Computed values

Formula & Symmetry & Functional & Mean distance from Cu to its 3 nearest neighbours [Å] \\
\hline
Cs4Ag2CuAuTe4 & Imm2 & DFT (PBEsol) & 2.624 \\